Calculated properties

the dissociation step *RuH(PF₃)₃ → *RuH(PF₃)₂ + *PF₃ on the (0001) facet of Ru was studied in harmonic transition-state theory on rev-vdW-DF2 (remark: this method missed its lab check on barriers; an earlier saddle may be higher), where its log₁₀ of the forward rate constant kf (s⁻¹) at 200 °C equals 8.0, its log₁₀ of the forward rate constant kf (s⁻¹) at 300 °C equals 8.8 and its log₁₀ of the forward rate constant kf (s⁻¹) at 400 °C equals 9.4.
the decomposition of C₂H₅* to CH₃* + CH₂* on the Si-terminated (101̄1) facet of hexagonal-phase MoSi₂ was studied in harmonic transition-state theory on optB88-vdW//rev-vdW-DF2 (remark: the same calculation in rev-vdW-DF2 missed its lab check on barriers), where its log₁₀ of the forward rate constant kf (s⁻¹) at 200 °C equals -8.4, its log₁₀ of the forward rate constant kf (s⁻¹) at 300 °C equals -4.6, its log₁₀ of the forward rate constant kf (s⁻¹) at 400 °C equals -1.9 and its log10(k_rev/s⁻¹) at 300 °C, per site at unit coverages equals -6.8.
Within harmonic transition-state theory on r2SCAN+rVV10//rev-vdW-DF2, the elementary step WOF* + * → WO* + F* on tetragonal WSi₂(112) with Si termination (remark: the same calculation in rev-vdW-DF2 missed its lab check on barriers) is found to have a log₁₀ of the forward rate constant kf (s⁻¹) at 200 °C of 2.8, a log₁₀ of the forward rate constant kf (s⁻¹) at 300 °C of 4.5, a log₁₀ of the forward rate constant kf (s⁻¹) at 400 °C of 5.7 and a log10(k_rev/s⁻¹) at 300 °C, per site at unit coverages of 1.5.
the reaction Ir(chd)* + O* → Ir* + cyclo[CH(O)CHCH2CH2CHCH]* on Ir(111) (chd: 1,3-cyclohexadiene) was studied in harmonic transition-state theory on r2SCAN+rVV10//rev-vdW-DF2 (remark: the same calculation in rev-vdW-DF2 missed its lab check on barriers; the saddle is only one stage's, and another may be higher; a much lower path may exist; DFT didn't follow the whole path), where its log₁₀(k1/s⁻¹), forward step, per site with θ = 1 for each adsorbed reactant, T = 200 °C equals -12.1, its log₁₀(k1/s⁻¹), forward step, per site with θ = 1 for each adsorbed reactant, T = 300 °C equals -8.0, its log₁₀(k1/s⁻¹), forward step, per site with θ = 1 for each adsorbed reactant, T = 400 °C equals -5.1 and its log10(k_rev/s⁻¹) at 300 °C, per site at unit coverages equals 2.8.
the reaction CH2CH* → CH2* + CH* on Si-terminated TaSi2(10-12) was studied in harmonic transition-state theory on rev-vdW-DF2 (remark: this method missed its lab check on barriers), where its log₁₀ of the forward rate constant kf (s⁻¹) at 200 °C equals 5.9, its log₁₀ of the forward rate constant kf (s⁻¹) at 300 °C equals 7.2 and its log₁₀ of the forward rate constant kf (s⁻¹) at 400 °C equals 8.0.
RhH(PF₃)₄* → RhH(PF₃)₃* + PF₃* on Si-terminated RhSi(011) (MnP type, lattice parameters b < a < c) was studied in harmonic transition-state theory on optB88-vdW//rev-vdW-DF2 (remark: the same calculation in rev-vdW-DF2 missed its lab check on barriers), where its log₁₀ of the forward rate constant kf (s⁻¹) at 200 °C equals 6.9, its log₁₀ of the forward rate constant kf (s⁻¹) at 300 °C equals 7.9, its log₁₀ of the forward rate constant kf (s⁻¹) at 400 °C equals 8.5, its log10(k_rev/s⁻¹) at 300 °C, per site at unit coverages equals -10.5 and its base-10 logarithm of the reactive sticking coefficient at 300 °C equals -2.4.
Within harmonic transition-state theory on optB88-vdW//rev-vdW-DF2, HI* + Cl* → HCl* + I* on Mo(110) predosed to 8.9 Cl per nm² (in-plane cell area 1.12 nm²) (remark: the same calculation in rev-vdW-DF2 missed its lab check on clean surfaces' barriers) is found to have a log₁₀(k1/s⁻¹), forward step, per site with θ = 1 for each adsorbed reactant, T = 200 °C of 4.3, a log₁₀(k1/s⁻¹), forward step, per site with θ = 1 for each adsorbed reactant, T = 300 °C of 5.6 and a log₁₀(k1/s⁻¹), forward step, per site with θ = 1 for each adsorbed reactant, T = 400 °C of 6.5.
Within harmonic transition-state theory on r2SCAN+rVV10//rev-vdW-DF2, the reaction SiH3CH3* → CH3* + SiH3* on Si-terminated Mo3Si(110) (remark: the same calculation in rev-vdW-DF2 missed its lab check on barriers) is found to have a log₁₀ of the forward rate constant kf (s⁻¹) at 200 °C of 3.3, a log₁₀ of the forward rate constant kf (s⁻¹) at 300 °C of 4.9, a log₁₀ of the forward rate constant kf (s⁻¹) at 400 °C of 6.0, a log10(k_rev/s⁻¹) at 300 °C, per site at unit coverages of 5.2 and a base-10 logarithm of the reactive sticking coefficient at 300 °C of 0.0.
the F-transfer step from adsorbed WF₃ to the W(110) surface, WF₃* → WF₂* + F* was studied in harmonic transition-state theory on r2SCAN+rVV10//rev-vdW-DF2 (remark: the same calculation in rev-vdW-DF2 missed its lab check on barriers), where its log₁₀ of the forward rate constant kf (s⁻¹) at 200 °C equals 5.6, its log₁₀ of the forward rate constant kf (s⁻¹) at 300 °C equals 6.9, its log₁₀ of the forward rate constant kf (s⁻¹) at 400 °C equals 7.9 and its log10(k_rev/s⁻¹) at 300 °C, per site at unit coverages equals 6.4.
Within harmonic transition-state theory on RPBE//rev-vdW-DF2, surface reaction Rh(CH₃NC(CH₃)NCH₂)(CO)₂* = Rh(CO)₂* + CH₃NC(CH₃)NCH₂* at Rh(111) (remark: a bond is so stretched that an adsorbate may be little more than its pieces; a ligand is bound by another atom than usual) is found to have a log₁₀ of the forward rate constant kf (s⁻¹) at 200 °C of 13.0, a log₁₀ of the forward rate constant kf (s⁻¹) at 300 °C of 13.1 and a log₁₀ of the forward rate constant kf (s⁻¹) at 400 °C of 13.1.
CHNH* → HCN* + H* on the Si-terminated NbSi₂(101̄2) surface was studied in harmonic transition-state theory on optB88-vdW//rev-vdW-DF2 (remark: the same calculation in rev-vdW-DF2 missed its lab check on barriers; the surface itself rearranges), where its log₁₀ of the forward rate constant kf (s⁻¹) at 200 °C equals 5.0, its log₁₀ of the forward rate constant kf (s⁻¹) at 300 °C equals 6.5, its log₁₀ of the forward rate constant kf (s⁻¹) at 400 °C equals 7.5 and its log10(k_rev/s⁻¹) at 300 °C, per site at unit coverages equals 2.8.
Within harmonic transition-state theory on rev-vdW-DF2, cyclo[C(CHCH₃)CHCHCHCH]* → CH₃CHC(CH)CHCHCH* on the Si-terminated (111) slab of CoSi₂ (remark: this method missed its lab check on barriers) is found to have a log₁₀ of the forward rate constant kf (s⁻¹) at 200 °C of 3.4, a log₁₀ of the forward rate constant kf (s⁻¹) at 300 °C of 5.0, a log₁₀ of the forward rate constant kf (s⁻¹) at 400 °C of 6.1, a 300 °C reverse rate constant, log10(k/s⁻¹) of 6.8 and a base-10 logarithm of the reactive sticking coefficient at 300 °C of -0.1.